{"formula": "tetragonal La2Co4GeSb3", "sg": "P-4m2, #115", "xc": "r2SCAN", "calculated density [g/cc]": 8.238, "average nearest-neighbor distance ⟨dNN⟩ [angstrom]": 2.667, "lattice parameter a [angstrom]": 4.383, "c-axis lattice parameter [angstrom]": 9.985, "d_avg (Co site to first-shell neighbours) [angstrom]": 2.516}
{"formula": "monoclinic CuInSeS", "sg": "C2, #5", "case": "P1 ordering, 50% unlike pairs", "xc": "r2SCAN", "calculated density [g/cc]": 5.236, "average nearest-neighbor distance ⟨dNN⟩ [angstrom]": 2.397, "lattice parameter a [angstrom]": 8.064, "unit cell dimension b [angstrom]": 11.31, "c-axis lattice parameter [angstrom]": 8.051, "cell angle beta (conventional cell) [deg]": 90.10}
{"formula": "tetragonal Ni6CuAgGa4", "sg": "I4/mmm, #139", "xc": "r2SCAN", "calculated density [g/cc]": 9.202, "average nearest-neighbor distance ⟨dNN⟩ [angstrom]": 2.462, "lattice parameter a [angstrom]": 4.018, "c-axis lattice parameter [angstrom]": 17.94, "mean bond length between the Ga site and its 8 nearest neighbours [angstrom]": 2.460}
{"formula": "rock-salt ZrS", "sg": "Fm-3m", "xc": "r2SCAN", "calculated density [g/cc]": 5.740, "average nearest-neighbor distance ⟨dNN⟩ [angstrom]": 2.613, "lattice parameter a [angstrom]": 5.225, "mean bond length between the Zr site and its 6 nearest neighbours [angstrom]": 2.613, "observed": "a = 5.25 Å (cF8)"}
{"formula": "tetragonal Hf4Pd2AgAu5", "sg": "I4mm, #107", "case": "I4mm ordering, 10% unlike pairs", "xc": "r2SCAN", "calculated density [g/cc]": 15.66, "average nearest-neighbor distance ⟨dNN⟩ [angstrom]": 2.837, "lattice parameter a [angstrom]": 4.967, "c-axis lattice parameter [angstrom]": 17.36}
{"formula": "cubic TaCo4Au", "sg": "F-43m, #216", "case": "(001)-layered antiferromagnetic order", "xc": "PBEsol", "calculated density [g/cc]": 14.12, "average nearest-neighbor distance ⟨dNN⟩ [angstrom]": 2.468}
{"formula": "K2Te5", "sg": "C2/m", "xc": "HSE06", "calculated density [g/cc]": 4.449, "average nearest-neighbor distance ⟨dNN⟩ [angstrom]": 3.046, "lattice parameter a [angstrom]": 11.29, "unit cell dimension b [angstrom]": 9.119, "c-axis lattice parameter [angstrom]": 5.771, "cell angle beta (conventional cell) [deg]": 115.8}
{"formula": "tetragonal AgCu2PTe4", "sg": "I-42m, #121", "xc": "r2SCAN", "calculated density [g/cc]": 5.963, "average nearest-neighbor distance ⟨dNN⟩ [angstrom]": 2.573, "lattice parameter a [angstrom]": 6.138, "c-axis lattice parameter [angstrom]": 11.47, "mean bond length between the Te site and its 4 nearest neighbours [angstrom]": 2.606}
{"formula": "tetragonal V2CrRu9", "sg": "P4/mmm, #123", "xc": "r2SCAN", "calculated density [g/cc]": 11.03, "average nearest-neighbor distance ⟨dNN⟩ [angstrom]": 2.642, "lattice parameter a [angstrom]": 3.763, "c-axis lattice parameter [angstrom]": 11.30, "mean bond length between the Ru site and its 12 nearest neighbours [angstrom]": 2.662}
{"formula": "Ti3Pt", "sg": "Cmcm", "xc": "PBEsol", "calculated density [g/cc]": 8.600, "average nearest-neighbor distance ⟨dNN⟩ [angstrom]": 2.598, "lattice parameter a [angstrom]": 2.948, "unit cell dimension b [angstrom]": 10.09, "c-axis lattice parameter [angstrom]": 8.792, "d_avg (Ti site to first-shell neighbours) [angstrom]": 2.864}
{"formula": "cubic LaZn2In", "sg": "Fm-3m, #225", "xc": "r2SCAN", "calculated density [g/cc]": 7.266, "average nearest-neighbor distance ⟨dNN⟩ [angstrom]": 3.056, "lattice parameter a [angstrom]": 7.057, "shortest In–X distance (X any atom) [angstrom]": 3.056}
{"formula": "cubic ordered Hf0.5Zr0.5W2", "sg": "F-43m, #216", "xc": "r2SCAN", "calculated density [g/cc]": 15.16, "average nearest-neighbor distance ⟨dNN⟩ [angstrom]": 2.844, "lattice parameter a [angstrom]": 7.608, "mean bond length between the W site and its 6 nearest neighbours [angstrom]": 2.690}
{"formula": "monoclinic Sn8S5SeTe2", "sg": "P2/m, #10", "xc": "r2SCAN", "calculated density [g/cc]": 5.608, "average nearest-neighbor distance ⟨dNN⟩ [angstrom]": 2.939, "lattice parameter a [angstrom]": 7.330, "unit cell dimension b [angstrom]": 4.235, "c-axis lattice parameter [angstrom]": 13.98, "cell angle beta (conventional cell) [deg]": 99.91}
{"formula": "hexagonal PbHOBr", "sg": "P63mc, #186", "xc": "r2SCAN", "calculated density [g/cc]": 6.242, "average nearest-neighbor distance ⟨dNN⟩ [angstrom]": 1.834, "lattice parameter a [angstrom]": 4.206, "c-axis lattice parameter [angstrom]": 10.56, "mean bond length between the Pb site and its 3 nearest neighbours [angstrom]": 2.514, "observed": "PbHOBr (rhombic (laurionite-type, bromolaurionite), Pnma): density 6.721 g/cm³ (single crystal, 292 K, printed as specific gravity)"}
{"formula": "orthorhombic Mg2Pb3S4Se", "sg": "Imm2, #44", "xc": "HSE06", "calculated density [g/cc]": 4.747, "average nearest-neighbor distance ⟨dNN⟩ [angstrom]": 2.640, "lattice parameter a [angstrom]": 4.288, "unit cell dimension b [angstrom]": 4.417, "c-axis lattice parameter [angstrom]": 32.41, "mean bond length between the Pb site and its 4 nearest neighbours [angstrom]": 2.857}
{"formula": "cubic Pb2CoPO6", "sg": "Fm-3m, #225", "xc": "PBEsol", "calculated density [g/cc]": 9.212, "average nearest-neighbor distance ⟨dNN⟩ [angstrom]": 1.955, "lattice parameter a [angstrom]": 7.564, "mean bond length between the Pb site and its 12 nearest neighbours [angstrom]": 2.679}